{"compound": "Rh", "space_group": "Fm-3m, #225", "system": "Sn impurity on the (111) surface, unreconstructed, with the B step (close-packed, with a triangular microfacet), on the vicinal (332) surface with terraces 12.3 Å wide, one Sn per 8.0 Å of step, with Sn as an adatom on the terrace, in an hcp hollow", "method": "GGA-PBEsol", "remark": "converged only to about 0.04 eV", "work function change relative to the clean surface [eV]": -0.18}
{"compound": "Ir", "space_group": "Fm-3m, #225", "system": "Ag impurity on the (111) surface, unreconstructed, with the B step (close-packed, with a triangular microfacet), on the vicinal (332) surface with terraces 12.5 Å wide, one Ag per 8.1 Å of step, with Ag in place of a step-edge Ir atom", "method": "GGA-PBEsol", "remark": "converged only to about 0.04 eV", "work function change relative to the clean surface [eV]": -0.07}
{"compound": "Cu", "space_group": "Fm-3m", "system": "adsorbed atomic Si on the (100) surface, unreconstructed, with the step along [011], on the vicinal (9 -1 1) surface with terraces 11.4 Å wide, one Si per 7.6 Å of step, with Si in the terrace's middle, bonded to 4 Cu of the terrace", "method": "GGA-PBEsol", "remark": "converged only to about 0.04 eV", "work function change relative to the clean surface [eV]": 0.11}